DFT results

interface between amorphous Ti₀.₇Ca₀.₃O₁.₇ and 4H-SiC; r²SCAN (remark: a learned potential made the glass); gate insulator density ρ_ins: 3.287 g/cc; ion-clamped dielectric constant of the insulator: 4.144
interface between amorphous Ti₀.₇Si₀.₃O₂ and 1L MoS₂; r²SCAN (remark: a learned potential made the glass; this method failed its lab check); gate insulator density ρ_ins: 2.544 g/cc; ion-clamped dielectric constant of the insulator: 3.260